Computed values

r2SCAN on r2SCAN+rVV10 geometries predicts that a free-standing (101)-oriented film of polar orthorhombic HfO2 (Pmn21, 4 cation layers thick) (indexed on a 3.4 × 5.1 × 3.8 Å cell, bare, faces named by its polarization as cut) (remark: not checked against measurements; the film left that phase as it relaxed, and what it became depends on the search) has a slab energy in excess of the bulk crystal divided by the total area of both surfaces of 1.425 J m-2, a ΔE vs. bulk monoclinic (P21/c) of 706.0 meV per cation and a difference in vacuum energy level, positively poled face minus negatively poled face of 0.00 eV.